Calculated properties

| crystal | system | theory | remark | result |
|---|---|---|---|---|
| Al0.25Ga0.75N/Si3N4 heterostructure formed on the polar surfaces of Al0.25Ga0.75N | N atom (bonded to 2 Si at 1.73 to 1.74 Å and 1 Ga at 1.88 Å; 0.0 Å from the defect's centre; 1.1 Å into the amorphous Si3N4 from the interface at the metal face (0001) of Al0.25Ga0.75N) at an N dangling bond (backed by two Si and one Ga) (charge -1; 1.1 Å into the amorphous Si3N4 from the interface at the metal face (0001) of Al0.25Ga0.75N) in a stack | HSE06 ΔSCF | atoms' shifts narrowly missed their lab check; one small model of the interface | N 1s CLS vs. the same atom with the defect absent -2.33 eV |
| hydroxylated monoclinic HfO2(-111), with 2.3 terminal OH and 2.3 bridging OH per nm² | N atom (in C12H29N3Ta; bonded to 2 C and Ta, and to Hf of the surface) of the adsorbed product of the step O-H* + Ta(NtBu)(NEt2)3 → O-Ta(NtBu)(NEt2)2* + HNEt2, coverage 0.76 per nm² | r²SCAN ΔSCF on r²SCAN+rVV10 geometries | not checked against measurements; the product may have lower forms | core-level N 1s binding-energy shift relative to N bonded to 2 C and Ta in gaseous Ta(NtBu)(NEt2)3 0.13 eV; initial-state part of the N 1s shift (relative to N bonded to 2 C and Ta in gaseous Ta(NtBu)(NEt2)3) 1.15 eV; final-state (screening) part of the N 1s shift (relative to N bonded to 2 C and Ta in gaseous Ta(NtBu)(NEt2)3) -1.02 eV |
| bare a-InGaZnO4 | N atom (in C8H24N4Ta; bonded to 2 C and Ta, and to Ga of the surface) of the adsorbed product of the step Ta(NMe2)5 → Ta(NMe2)4* + NMe2*, 0.86 nm⁻² coverage | HSE06 ΔSCF on r²SCAN+rVV10 geometries | not checked against measurements; one small patch, and a learned potential made the glass; the product may have lower forms | shift of the N 1s binding energy relative to N bonded to 2 C and Ta in gaseous Ta(NMe2)5, mean over 5 alike atoms 1.52 eV |
| AlN(10-10), with one OH on each top Al and one H on each top N | N atom (in C8H25HfN4; bonded to H, 2 C and Hf) of reacted Hf(NMe2)4 (split into C6H18HfN3 (on O) and C2H7N (with H from the slab, with no bond to the surface)), coverage 1.08 per nm² | HSE06 ΔSCF on r²SCAN+rVV10 geometries | not checked against measurements; the surface is metastable, as it has a lower form; other products may be lower | N 1s BE shift from N attached to 2 C and one Hf in TDMAHf vapor 1.26 eV |
| SiO2 on Si3N4 | N atom (bonded to 2 Si at 1.62 to 1.65 Å with an angle of 135°; 3.4 Å from the defect's centre; 2.6 Å into the amorphous Si3N4 from the interface) at a Si dangling bond (backed by two N and one O) with As in place of the Si (charge -1; spin moment 1 μB; 0.1 Å into the amorphous Si3N4 from the interface) in a stack | r²SCAN ΔSCF on HSE06 geometries | atoms' shifts narrowly missed their lab check; one small model of the interface; the mean of any spin-split line | core-level shift (CLS) of N 1s from its mean binding energy inside the pristine (defect-free) amorphous Si3N4 -2.28 eV |